Simulation summary

amorphous In-Zn oxide (In:Zn = 1:2), In atom (bonded to 6 O at 2.12 to 2.43 Å), defect-free, quenched sample 7 by HSE06 on r2SCAN geometries (remark: such values missed their lab check, which had only other elements; a learned potential made the glass) -> ¹¹⁵In NMR quadrupolar coupling parameter C_Q 139 MHz
c-silicon, Au_Si-Li_i associate, charge 0, spin 1, about C3v symmetry, nucleus: Au with 4 Si at 2.36 to 2.45 Å and 1 Li at 2.48 Å, part of the defect and with the most spin by DD-PBE0 on HSE06 geometries (remark: transition-metal guests' couplings missed their lab check; the ground state is unsure; the orbital term is left out, and may be large) -> isotropic HFCC of gold-197 -23.5 MHz, axial hyperfine constant b of the ¹⁹⁷Au nucleus (where A∥ = a + 2b) -7.66 MHz
amorphous In2O3, H atom (neighbours In at 1.86 Å (which has 5 O), In at 1.93 Å (5 O); nearest O at 2.47 and 2.51 Å) at an O vacancy with one H 3.3 Å away (charge 0; as H on metal; the missing O was bonded to 3 In; the metals nearest to the vacant site are In at 1.6 Å, In at 2.1 Å, In at 2.4 Å, In at 3.1 Å and In at 3.8 Å) by DFT (r2SCAN) (remark: a learned potential made the glass; this form is never the stable one in HSE06) -> l = 0 component of the spin population in the atom's PAW augmentation sphere 0.003 electrons
CdF2(111), reaction CdBr2* → Cd vacancy + CdBr2(g) at a top Cd atom (originally bonded to 7 F), surface unit cell of 1.50 nm² by rev-vdW-DF2//r2SCAN+rVV10 (remark: not checked against measurements) -> desorption energy of the volatile etch product 3.65 eV
step 1,3-cyclohexadiene* → cyclo[CH2CHCHCHCHCH]* + H* on Ru(0001) bearing a precoverage of 2.9 PF3 per nm², 1.02 nm² cell, chd: 1,3-cyclohexadiene by optB88-vdW//rev-vdW-DF2 (remark: the same calculation in rev-vdW-DF2 missed its lab check on clean surfaces' barriers) -> activation energy from the adsorbed reactant 0.13 eV, ΔETS relative to the clean surface (gas-phase reference for both) 0.02 eV
zincblende indium phosphide, O_P-P_In associate, charge +1, C3v symmetry, local vibrational mode: the 6th highest of 7 found about its light atoms, in a phonon gap by DFT (r2SCAN) (remark: its lab check passed, but had no case like this; further local modes may be missing) -> mode frequency (harmonic) 203 cm⁻¹
rutile GeO2:Sb (P42/mnm) with Sb_Ge on 2.08% of Ge sites, 7.5×10²⁰ cm⁻³, periodic dopants in the neutral charge state, lattice vectors of the r2SCAN-relaxed undoped host, spin-orbit effects omitted by TASK on r2SCAN geometries (remark: the same calculation in HSE06 missed its lab check) -> calculated ΔEg (undoped host, same electron density, jellium background) -0.006 eV, increase in the absorption threshold energy on adding the same number of electrons to the undoped host in jellium 0.987 eV, electron optical effective mass (undoped host, same electron concentration, jellium background) 0.427 mₑ, unscreened plasma energy Ep of the undoped host with an equal conduction-electron density on a uniform positive background 1.55 eV
an As dangling bond (backed by two Ga) near the interface of Al2O3 on As-terminated GaAs(001), 0.7 Å into the GaAs from interface 1, the upper As-terminated (001) face of GaAs against Al2O3, total charge 0, reaction: As-H + H′2 → As-H′ + HH′ by RPBE (remark: one path at one site in one model; an end point may not be fully relaxed; the path dips below its end; not checked against measurements) -> energy difference between final and initial states, E_f − Ei -0.02 eV
Pmc21 MgZnO2 doped with 1.3×10^21 cm^-3 F on O sites (3.12% substitution), ordered alloy, periodic array of neutral dopants, site beside 2 Mg and 2 Zn, at the undoped r2SCAN lattice, site symmetry m, no spin-orbit coupling by LAK on r2SCAN geometries (remark: not checked against measurements; another form is close in energy, and other methods may prefer it) -> rigid-band Fermi level above the CBM of the pristine host at the same electron density 1.084 eV, rigid-band DOS at EF of the host at the same n-type carrier concentration 2.3e+21 per eV per cm³
α-alumina (space group No. 167), F_O-Ge_Al associate, charge -1, spin 1/2, about C1 symmetry, nucleus: O with 4 Al at 1.87 to 1.99 Å, 2.86 Å from the atom with the most spin by PBEsol on HSE06 geometries (remark: this charge is never the stable one) -> isotropic hyperfine parameter a for ¹⁷O -47.1 MHz, ¹⁷O anisotropic HFCC A_aniso (A∥ = A_iso + 2A_aniso) -3.88 MHz, quadrupolar coupling constant χ of oxygen-17 2.07 MHz, N↑ − N↓ in the atom's Voronoi cell 0.043 electrons
CH3CH(CH3)C(CH3)CH3 on Al/Ru-terminated RuAl(110) by rev-vdW-DF2 (remark: this method missed its lab check; some starts fell apart, so it may be short-lived) -> formation energy (reference species: CH4(g), H2(g)) 3.28 eV
m-hafnium oxide, Ti_Hf-N_i associate, total spin moment of 1 μB in the 0 charge state and 0 μB in the -1 charge state by DD-r2SCAN (remark: one charge is never the lowest (negative U); the host also self-traps holes; such values missed their lab check) -> vertical transition energy for radiative hole capture, initial charge state -1 1.49 eV, vertical excitation energy from the VBM to the defect level, initial charge state 0 4.62 eV
gas-phase ligand exchange MoH2(EtCp)2 + AlH3 → MoH3(EtCp) + AlH2(EtCp) by transition-state theory with Eckart tunneling on PBE0-D3(BJ)//ωB97X-D3(BJ) (remark: not checked against measurements; in ωB97M-V at 300 °C it's limited by the products' separation, so only an upper bound; needs a change of spin, so may be far slower) -> log10 of the triplet-channel high-pressure limiting rate coefficient in cm³ molecule⁻¹ s⁻¹ at 100 °C -37.3, log10 of the triplet-channel high-pressure limiting rate coefficient in cm³ molecule⁻¹ s⁻¹ at 200 °C -30.3, log10 of the triplet-channel high-pressure limiting rate coefficient in cm³ molecule⁻¹ s⁻¹ at 300 °C -25.8, log10 of the triplet-channel high-pressure limiting rate coefficient in cm³ molecule⁻¹ s⁻¹ at 400 °C -22.6
wurtzite gallium nitride (space group No. 186), Si_Ga-V_Ga associate, total spin moment of 1 μB in the -1 charge state and 0 μB in the -2 charge state by HISS (remark: such barriers missed their lab check, and real ones can be far lower) -> ΔEb for electron capture, q = -1 (classical, from potential energy curves along the configuration coordinate) 0.33 eV, Marcus electron-capture barrier, q = -1 0.36 eV, Marcus-theory energy barrier to hole capture, initial charge -2 0.87 eV
m-ZrO2(-111) (hydroxylated, 4.5 bridging OH per nm²), ordered monolayer of the silanetriol C12H28O3Si (O-H* + R-Si(OH)3 → O-Si(OH)2R* + H2O, R = dodecyl) by r2SCAN+rVV10 on rev-vdW-DF2 geometries (remark: this kind of calculation missed its lab check; the silanes aren't cross-linked; at one density or more, includes a rearrangement of the surface; at one density or more, protons moved, so the layer isn't quite the equation's product) -> molecular surface concentration (2.25 or 4.51, whichever has the lower energy per molecule) 2.25 molecules/nm²
borophosphosilicate glass with a 3:2:14 molar ratio of boron to phosphorus to silicon (model composition Si28B6P4O75), reaction B-O + HBr → B-Br + H-O of one molecule with one B-O bond, one reaction site chosen for a low transition state: 1.37 Å bond, attacked B 3-fold coordinated by O, leaving O linked to 1 B and 1 Si at 118° from the bond by PBE0-D3(BJ) on r2SCAN+rVV10 geometries (remark: the same calculation in r2SCAN+rVV10 missed its lab check on reaction energies; the glass is a bond-switching model; the attacked bond doesn't fully break) -> product-state energy with the free molecule plus empty glass as the zero of energy (negative = more stable) 0.41 eV
4H-silicon carbide, Sc_Si-V_C associate, hexagonal C site plus cubic (k) Si site, M(q = +1) = 0 μ_B, M(q = 0) = 1 μ_B by DD-r2SCAN (remark: such barriers missed their lab check, and real ones can be far lower) -> Marcus electron-capture barrier, q = +1 0.97 eV, hole capture barrier Eb (classical, CCD, initial charge state q = 0) 0.70 eV, Marcus-theory energy barrier to hole capture, initial charge 0 0.66 eV
polar orthorhombic (Pca21) Hf0.75Zr0.25O2 with Y on 12.5% of the cation sites and compensating vacancies on 3.12% of the O sites, fully relaxed, one Hf21Zr7Y4O62 SQS, lowest unconstrained polarization switching pathway found for 32 f.u. by DFT-PBEsol (remark: not checked against measurements; its saddle is one of uniform reversal) -> polarization switching barrier 30.6 meV per formula unit
amorphous Ga-Zn oxide (Ga:Zn = 1:1), Zn atom (bonded to 4 O at 1.94 to 2.03 Å), defect-free, quenched sample 5 by DFT (r2SCAN) (remark: such values missed their lab check; a learned potential made the glass; the sign means little, as η is near 1) -> ⁶⁷Zn NMR quadrupolar coupling parameter C_Q -16.7 MHz, η (EFG) 0.99
amorphous InGaZnO_x (In/Ga/Zn molar ratio 2/1/2), In atom (bonded to 4 O and 1 H; to 5 O without the defect; 2.17 Å from the defect) at an O vacancy holding two H (charge +2; as one H on metal and a hydroxyl; the missing O was bonded to 1 In, 1 Ga and 1 Zn; nearest metals Ga at 1.7 Å, In at 2.3 Å, Zn at 2.4 Å, In at 3.3 Å and Zn at 3.4 Å) by HSE06 on r2SCAN geometries (remark: such values missed their lab check, which had only other elements; a learned potential made the glass) -> ¹¹⁵In NMR quadrupolar coupling parameter C_Q -280 MHz
amorphous InGaZnO_x (In/Ga/Zn molar ratio 1/3/2), O atom (bonded to 3 Ga and 1 Zn; to 2 Ga and 1 Zn without the defect; 3.31 Å from the defect) at an O vacancy (charge 0; the missing O was bonded to 1 In and 2 Ga; nearest metals Ga at 1.8 Å, In at 1.8 Å, Ga at 2.8 Å, Ga at 3.3 Å and Zn at 3.3 Å) by HSE06 on r2SCAN geometries (remark: such values missed their lab check; a learned potential made the glass) -> ¹⁷O C_Q -3.64 MHz
SiO2/4H-SiC(11-20), Si vacancy (charge -3; spin moment 1 μB; 3.8 Å into the 4H-SiC from the interface; nearest its centre are C at 2.0 Å, C at 2.1 Å and C at 2.1 Å) in a stack by PBEsol on HSE06 geometries (remark: atoms' shifts narrowly missed their lab check; one small model of the interface) -> initial-state Si 2p CLS due to the defect, average of 3 atoms at r = 3.0 Å from the defect center, the 2nd highest of 4 sets at that distance -1.42 eV, change in Si 2p binding energy on introducing the defect (initial-state model, single-atom value, highest among 4 kinds of site 3.0 Å from the defect centre) -1.26 eV, defect-induced Si 2p core-level binding energy shift (initial-state approximation, single atom at 3.1 Å from the defect centre, 3rd highest in value of 3 groups there) -1.81 eV, initial-state Si 2p CLS due to the defect, average of 2 atoms at r = 3.1 Å from the defect center, the 2nd highest of 3 sets at that distance -1.52 eV, initial-state Si 2p binding-energy shift caused by the defect (mean over 2 atoms 3.1 Å from the defect's centre, the highest in value of 3 sorts there) -1.27 eV, defect-induced C 1s core-level binding-energy shift without final-state effects, for an individual atom 3.2 Å from the defect centre -1.28 eV
single Co adatom at a square-microfacet (A-type) step on the Re(0001) surface by DFT-PBEsol (remark: the same calculation in r2SCAN+rVV10 missed its lab check on barriers; functionals disagree on its spin) -> diffusion barrier for hops on the terrace above the step 0.409 eV, hop barrier for an adatom attached at the step's foot, moving along the step 1.049 eV, barrier for adatom descent by rolling over the step edge, from the upper-edge site 0.867 eV, Ehrlich–Schwoebel barrier for hopping (step-descent saddle energy minus terrace saddle energy) 0.459 eV, descent saddle-point energy for the exchange mechanism, relative to the upper-edge adsorption site 0.767 eV, EES (exchange), descent saddle relative to terrace saddle 0.359 eV
Ga7AlAs8 (space group F-43m), I on As's site, an ordered alloy, on the 16e site with 1 Al + 3 Ga neighbours at a mean 2.45 Å by DFT (r2SCAN) -> shortest I–Al bond length, q = 0 2.72 Å, off-center distance of the I dopant, charge state 0 0.19 Å
β-Si3N4(0001) with 6.0 OH and 6.0 NH per nm², etch step (*N)SiF3 + HF(g) + H2O(g) → *NH + H2O(g) + SiF4(g) (HF breaking the last Si-N back bond, with H2O as the proton's relay; once the site has reacted with 2 HF), 1.50 nm² cell by transition-state theory on RPBE//r2SCAN+rVV10 (remark: r2SCAN+rVV10 missed its lab check on barriers; the adsorbed state has already changed a bond; the reference surface relaxed to a lower form; the surface is metastable, as it has a lower form) -> log10(k/s⁻¹) for barrier crossing from the adsorbed state at 25 °C -13.2, log10(k/s⁻¹) for barrier crossing from the adsorbed state at 250 °C -2.6, log10(k/s⁻¹) for barrier crossing from the adsorbed state at 600 °C 3.1
hafnium nitride (space group No. 225), point defect Bi_N by DFT (r2SCAN) -> Bader charge on Bi -1.36 e, μ(Bi) 0 μB, Ω_rel 27.1 Å^3, shortest Bi-Hf interatomic distance 2.58 Å, shortest Bi-N interatomic distance 3.25 Å
InF3(01-12), ligand transfer F* + NbCl5 → Cl* + NbFCl4, which hands Cl to a top In atom (originally bonded to 6 F), surface unit cell of 1.17 nm² by r2SCAN+rVV10 -> bond length of the newly formed Cl–In bond in the product state 2.55 Å
CuCl adsorbed on Al-terminated θ-CuAl2(001) precovered with 19.2 H per nm², 1.46 nm² cell by optB88-vdW//rev-vdW-DF2 (remark: the same calculation in rev-vdW-DF2 missed its lab check on clean surfaces) -> binding energy to the surface (negative if bound) -3.60 eV
TS3 of the aqueous SiF3-N(SiH3)2 + H3PO4 reaction (Si–N cleavage, cluster model of SiN_x), 4 further explicit waters, etchant at 1 mol/L, associative path; at this point: Si-N breaks by B3LYP-D4/C-PCM -> interatomic distance r(Si-N) for the bond to the departing group 2.438 Å, imaginary-mode frequency νi (magnitude) 202 cm⁻¹
isolated Mn atom adsorbed on 1L-WSe2 at +1.5% biaxial strain by HSE06//r2SCAN+rVV10 (remark: the same calculation in r2SCAN+rVV10 missed its lab check on barriers) -> adatom migration barrier for hopping in the most favorable direction 0.002 eV
aqueous [Ge(C3H2O4)2(OH)(H2O)]⁻, octahedral, singlet, ligand bound by 4 carboxyl O; ligand, in any protonation state: malonate by B3LYP-D4/C-PCM with no outer waters -> largest harmonic vibrational wave number ν̃ 3798 cm⁻¹
cyclo-C(CCH2)CHCHCHCH adsorption structure on CoSi2(110) with Co/Si surface termination by rev-vdW-DF2 (remark: this method missed its lab check) -> binding energy to the surface (negative if bound) -2.97 eV, formation energy (reference species: CH4(g), H2(g)) 7.21 eV